We ran r2SCAN on neutral cobalt on the aluminum site (CoAl) (next to 3 Al, 12 Co and 1 Ti) in TiWCo8Al2 in P3m1 (36-site supercell, all Δμ = 0 relative to the elemental phases) and found that its formation energy is 0.91 eV.
When a neutral oxygen-site vacancy (VO) (site 2 of 4) in Lu2Si2O7 in P41212 (44-site supercell, all Δμ = 0 relative to the elemental phases) is calculated with rSCAN (remark: doubtful: it includes the strain energy of another functional's geometry), the formation energy is 6.66 eV.
We ran HSE06 on a neutral silicon-site vacancy (VSi) (next to 5 Mo, 1 Si and 3 Zr) in Zr2Mo3Si4 in P21/c (36-site supercell, all Δμ = 0 relative to the elemental phases) (remark: doubtful: it includes the strain energy of another functional's geometry) and found that its formation energy is 2.58 eV.
We ran HSE06 on a neutral native zinc interstitial (Zn_{i}) in Zn4SeTe3 in P-43m (32-site supercell, all Δμ = 0 relative to the elemental phases) (remark: doubtful: it includes the strain energy of another functional's geometry) and found that its formation energy is 2.60 eV.
When a neutral Ru vacancy (site 2 of 2) in Zr2Ru3PdSi3 in Amm2 (36-atom cell, from the pure elements) is calculated with PET-OMat-S (machine-learned potential), the formation energy is 1.94 eV.
When a neutral indium-site vacancy (VIn) in AuIn2Sn2Sb in R-3m (24-site supercell, all Δμ = 0 relative to the elemental phases) is calculated with PET-OMat-S (machine-learned potential), the formation energy is 0.33 eV.
We ran HSE06 on a neutral molybdenum-site vacancy (VMo) (site 2 of 2) in W3Mo4 in I4/mmm (in the molybdenum-rich limit, using a cell of 35 atoms) (remark: doubtful: it includes the strain energy of another functional's geometry) and found that its formation energy is 4.02 eV.
When a neutral interstitial hydrogen atom (H_{i}) in Mg3Sc4Ru in P4/mmm (32-site supercell, all Δμ = 0 relative to the elemental phases) is calculated with PBEsol, the formation energy is -0.70 eV.
When a neutral selenium-site vacancy (VSe) (site 1 of 3) in Mo4S2Se3Te3 in P1 (24-site supercell, all Δμ = 0 relative to the elemental phases) is calculated with HSE06 (remark: doubtful: it includes the strain energy of another functional's geometry), the formation energy is 3.10 eV.
We ran r2SCAN on neutral gold on the antimony site (AuSb) in Au2Ga2Sb in P63/mmc (30-site supercell, all Δμ = 0 relative to the elemental phases) and found that its formation energy is 0.00 eV.
When a neutral tin-site vacancy (VSn) in Ni3InSnSe2 in R-3m (28-site supercell, all Δμ = 0 relative to the elemental phases) is calculated with PBEsol, the formation energy is 1.61 eV.
When a neutral In vacancy (next to 12 Cu and 4 In) in HfCu8In3 in P3m1 (36-atom cell, from the pure elements) is calculated with TM (remark: doubtful: it includes the strain energy of another functional's geometry), the formation energy is 1.15 eV.